Calculated properties

CCSD(T)//ωB97X-D3(BJ) run on gas-phase dissociation Mg(OH)(Me-amd) → Mg(Me-amd) + OH, Me-amd: N,N'-dimethylacetamidinato (remark: not checked against measurements) finished: energy required to break the bond at T = 0 K = 4.98 eV
r²SCAN run on monoclinic ZrO2 (space group P21/c), Ti on Zr's site, net spin 1 μB at charge -1 and 2 μB at charge -2 (remark: one charge would lose its carrier to a band; from an extrapolated curve; such values missed their lab check) finished: lattice relaxation energy in charge state -2, starting from the relaxed structure of charge state -1 = 0.47 eV, HR factor, q = -2, starting at the q = -1 geometry = 8.0
HSE run on o-HfO2 (space group Pca21, #29), Ti_Hf–Zr_Hf center, charge -2, spin 1, about C1 symmetry, nucleus: Hf with 7 O at 2.06 to 2.28 Å, 3.51 Å from the atom with the most spin (remark: hardly checked against measurements for such a metal; the electron may be partly the host's own; the isotropic part lacks core polarization) finished: isotropic hyperfine coupling constant of ¹⁷⁷Hf = 2.81 MHz, ¹⁷⁷Hf anisotropic hyperfine parameter b (A∥ = a + 2b) = 0.13 MHz
harmonic transition-state theory on optB88-vdW//rev-vdW-DF2 run on reaction NiCpN* → Ni(Cp)* + N* on Al-terminated Ni2Al3(10-11) (remark: the same calculation in rev-vdW-DF2 missed its lab check on barriers) finished: log10 of the forward rate constant in s⁻¹ at 200 °C = 8.1, log10 of the forward rate constant in s⁻¹ at 300 °C = 9.0, log10 of the forward rate constant in s⁻¹ at 400 °C = 9.5, log10(k_rev/s⁻¹) at 300 °C, per site at unit coverages = -5.9
HSE run on wurtzite ZnO, Ni_i defect, most stable configuration on the diffusion path (remark: a rival form or path lies close; not checked against measurements) finished: relaxation volume of the defect with charge +2, electron chemical potential at the VBM = 11.7 Å^3, relaxation volume in charge state +2 with the Fermi level at the conduction band minimum = 16.8 Å^3
HSE run on Zn_Si near the a-SiO2/a-InGaZnO4 interface, site in the amorphous SiO2 film, 1.1 Å off interface 1, CN = 4 (O) (remark: one site in one model; shallow levels aren't counted; includes a wider rearrangement of the stack) finished: lowest-formation-energy charge state with the Fermi level at the valence band edge of amorphous InGaZnO4 = 2 e, thermodynamically stable charge state for E_F at the a-InGaZnO4 CBM = -2 e
r2SCAN+rVV10 run on RuCp2 adsorbed on bare Ti(0001), coverage 0.84 per nm², intact (remark: partly dissociated, with a bond stretched by over 18%; may include a change of the slab's magnetic state; the slab's magnetism is unchecked; the slab's magnetism is probably much exaggerated) finished: deformation energy of the substrate = 1.20 eV, adsorbate distortion energy = 15.96 eV, ΔE_int of the deformed adsorbate and slab = -23.63 eV, nonlocal dispersion contribution to the adsorption energy = -1.04 eV
RPBE run on P at the Σ11 (113) symmetric tilt grain boundary about [1-10] in bcc Mo, 0.99 nm² per solute atom (remark: the same calculation in r2SCAN missed its lab check) finished: solute segregation energy to the lowest-energy site from a substitutional site in bulk Mo (negative if bound) = -2.02 eV